At the DD-r2SCANH with spin-orbit coupling level, Ca$_{2}$CdN$_{2}$ (space group #139) shows a calculated band gap of 1.10 eV.
According to r2SCAN, MnAlSi (space group #123) (no spin) has a calculated band gap of 0.15 eV.
According to r2SCAN+U, Rb$_{3}$NiO$_{2}$(O$_{2}$)$_{2}$ (space group #5) has a calculated band gap of 0.67 eV.
Experimentally, HfTiO4 (orthorhombic, Pbcn) has an optical gap of 3.42 eV (film, as deposited, indirect allowed transition, XPS Hf:Ti 0.48:0.52, optical absorption). At the HSE06 level, HfTiO$_{4}$ (hafnium titanate) (space group #30) shows a calculated band gap of 4.86 eV.
At the HSE06 level, Tl2PbGeTe4 (space group I-42m) shows a calculated band gap of 0.51 eV.
According to HSE06, KYBe4N4 (space group I4/mcm) has a calculated band gap of 3.17 eV.
According to HSEsol, K$_{2}$Li$_{2}$TiS$_{4}$ (space group #132) has a calculated band gap of 3.23 eV.
At the an optimally tuned hybrid with spin-orbit coupling level, Ba$_{2}$LuNbO$_{6}$ (space group #225) shows a calculated band gap of 5.01 eV.